First-principles data

[r2SCAN] Nb3Co4Zn (R-3m): lowest optical phonon frequency at Γ (imaginary shown as negative) = 123.5 cm⁻¹
[r2SCAN] Tl2Y2SSe3 (P3m1): lowest optical phonon frequency at Γ (imaginary shown as negative) = 32.56 cm⁻¹, mean electronic dielectric constant ε∞ = 7.057, mean long-wavelength refractive index = 2.656, optical birefringence (extraordinary minus ordinary) = 0.130